Calculations on TaCu₂RbS₄ (space group Ama2) with r²SCAN yield a field gradient Vzz (Rb) of -1.32 ×10²¹ V/m², a field gradient's asymmetry (Rb) of 0.29, a quadrupole coupling size (Rb) of 4.28 MHz, a highest NQR line (Rb) of 2.17 MHz, a field gradient Vzz (Ta) of -10.5 ×10²¹ V/m² and a field gradient's asymmetry (Ta) of 0.16. Calculations on InScSrCl₆ (space group P-31c) with r2SCAN+rVV10 yield a field gradient Vzz (Sr) of 3.21 ×10²¹ V/m², a field gradient's asymmetry (Sr) of 0.00, a quadrupole coupling size (Sr) of 23.7 MHz, a highest NQR line (Sr) of 3.95 MHz, a field gradient Vzz (Sc) of -0.054 ×10²¹ V/m² and a field gradient's asymmetry (Sc) of 0.00. With r²SCAN, we obtain for Co₁₆VY₂ (space group R3m) a field gradient Vzz (V) of 4.44 ×10²¹ V/m², a field gradient's asymmetry (V) of 0.00, a quadrupole coupling size (V) of 5.59 MHz and a highest NQR line (V) of 1.20 MHz. Calculations on RhBa₃O₆ (space group C2/m) with r²SCAN yield a field gradient Vzz (Rh) of -1.35 ×10²¹ V/m² and a field gradient's asymmetry (Rh) of 0.40. With r²SCAN, we obtain for GaTa₄C₂P (space group P-6m2) a field gradient Vzz (Ga) of -12.9 ×10²¹ V/m², a field gradient's asymmetry (Ga) of 0.00, a quadrupole coupling size (Ga) of 53.3 MHz, a highest NQR line (Ga) of 26.7 MHz, a field gradient Vzz (C) of 0.20 ×10²¹ V/m² and a field gradient's asymmetry (C) of 0.00. With r²SCAN, we obtain for Ni₅Fe₄ (space group I4/mmm) a field gradient Vzz (Fe) of -0.56 ×10²¹ V/m² and a field gradient's asymmetry (Fe) of 0.07. Calculations on FrSbF₆ (space group R-3) with r²SCAN yield a field gradient Vzz (F) of 15.3 ×10²¹ V/m² and a field gradient's asymmetry (F) of 0.06. Calculations on C7H9ClN4O2 (space group P-1) with r2SCAN+rVV10 yield a field gradient Vzz (Cl) of 35.9 ×10²¹ V/m², a field gradient's asymmetry (Cl) of 0.33, a quadrupole coupling size (Cl) of 71.0 MHz and a highest NQR line (Cl) of 36.1 MHz.